Ti2CrFeIr2Al2 [P-4m2] by r²SCAN → C11 347 GPa, C12 73.4 GPa, C13 134 GPa, C33 285 GPa, C44 138 GPa, C66 72.3 GPa
Mn3Co20B6 [Fm-3m, no. 225] by r²SCAN → C11 324 GPa, C12 138 GPa, C44 118 GPa
AgIn5Te8 [C2, no. 5] by r²SCAN+rVV10 → C11 51.9 GPa, C12 23.3 GPa, C13 10.4 GPa, C22 40.7 GPa, C23 23.2 GPa, C33 51.4 GPa
BaAg2SiTe3Se [P1, no. 1] by r²SCAN+rVV10 → C45 2.0 GPa, C46 2.6 GPa, C56 -3.5 GPa
CaIrVO6 [C2/c, no. 15] by r²SCAN → C44 41.2 GPa, C55 53.4 GPa, C66 68.8 GPa, C15 -25.9 GPa, C25 8.2 GPa, C35 6.3 GPa
Sr3CrN4 [Pmn21] by r²SCAN (remark: elastically unstable) → C11 100 GPa, C12 84.8 GPa, C13 59.0 GPa, C22 120 GPa, C23 60.7 GPa, C33 95.7 GPa
BaNdInO4 [P2_1/c, no. 14] by r²SCAN → C11 194 GPa, C12 76.4 GPa, C13 84.1 GPa, C22 206 GPa, C23 58.8 GPa, C33 170 GPa
ErMnGe [Pnma, no. 62] by r²SCAN → C44 73.4 GPa, C55 37.4 GPa, C66 80.7 GPa